formula; space group; system; functional; remark; result
HfTi2N3; P-1; -; r²SCAN; -; DOS near EF (about ±0.4 eV) 0.406 states/eV per atom
Ta2NbVN4; No. 25; C atom occupying a N lattice site (next to 1 Nb, 3 Ta and 2 V), 1 in 16; HISS; -; DOS near EF (about ±0.4 eV) 0.171 states/eV per atom
L12-ordered Fe3Pt; -; Cr atom occupying a Fe lattice site, 1 in 24; PBEsol; doubtful; "DOS near EF (about ±0.4 eV) 1.188 states/eV per atom; degree of spin polarisation around EF -23.63 %; net spin magnetization integrated over the cell 57.58 μB; maximum local spin moment 2.648 μB"
FePdNi2N; No. 123; Mn atom occupying a Fe lattice site, 1 in 6; r²SCAN; -; "DOS near EF (about ±0.4 eV) 0.703 states/eV per atom; degree of spin polarisation around EF -55.52 %; net spin magnetization integrated over the cell 26.85 μB; maximum local spin moment 3.474 μB"
NbVC; No. 156; -; SOGGA11; -; DOS near EF (about ±0.4 eV) 0.618 states/eV per atom
FePdP; No. 129; -; HSE06; -; DOS near EF (about ±0.4 eV) 0.485 states/eV per atom
Hf4ZrS8Te2; No. 156; -; HSE06+D3(BJ); -; DOS near EF (about ±0.4 eV) 0.170 states/eV per atom
Cr; No. 229; substitutional Mn dopant, 1 in 32; r2SCAN+rVV10; doubtful: the cells may be in different spin or electronic states, so their differences needn't come from the stated change; DOS near EF (about ±0.4 eV) 0.268 states/eV per atom
Sr6Y3CdAg5; No. 65; close pair; PBEsol; -; DOS near EF (about ±0.4 eV) 0.936 states/eV per atom
Ti5CN4; No. 139; -; r2SCAN+rVV10; -; DOS near EF (about ±0.4 eV) 0.380 states/eV per atom
VNbCSn; No. 164; neutral missing C atom (next to 6 V), 32-atom cell; PBEsol; -; DOS near EF (about ±0.4 eV) 0.594 states/eV per atom
Y3Tl; R-3m; Sn substituting for Tl, under +0.75% of biaxial strain in the (111) plane, 1 in 9; r²SCAN; -; DOS near EF (about ±0.4 eV) 1.243 states/eV per atom
Ta2RuCo5; No. 65; -; MS-B86bl; -; DOS near EF (about ±0.4 eV) 0.834 states/eV per atom
CoNi3Cu4; No. 99; Li atom occupying a Cu lattice site (site 2 of 3), 1 in 16; r²SCAN; -; "DOS near EF (about ±0.4 eV) 0.646 states/eV per atom; degree of spin polarisation around EF -53.41 %; net spin magnetization integrated over the cell 14.55 μB; maximum local spin moment 1.991 μB"
Zr2S3; No. 163; Ta atom occupying a Zr lattice site (site 2 of 3), 1 in 16; r²SCAN; -; DOS near EF (about ±0.4 eV) 0.432 states/eV per atom
NiCuIn3; No. 156; Pb atom occupying an In lattice site (next to 3 Cu, 6 In and 2 Ni), 1 in 18; r2SCAN+SOC; -; DOS near EF (about ±0.4 eV) 0.272 states/eV per atom